Computed values

r²SCAN + T-matrix and Boltzmann transport gives W_Si in β-carborundum (uncharged, 2 unpaired e⁻) (remark: this method missed its lab check; leaves out scattering by the defect's spin or reorientation; rough, as it's largely extrapolated to long waves) a lattice thermal conductivity at 300 K (1e21 defects/cm³) of 49.0 W/(m K).